{"compound": "BaPtZnIn", "space_group": "R3m", "system": "+0.75% uniaxial strain along [0001]", "method": "PET-OMAD-S (machine-learned potential)", "remark": "without LO-TO splitting", "highest optical phonon frequency at Γ [cm^-1]": 184}
{"compound": "ZrAuAl", "space_group": "F-43m", "method": "PET-OMat-S (machine-learned potential)", "lowest zone-center optical phonon frequency (negative if imaginary) [cm^-1]": 182.0}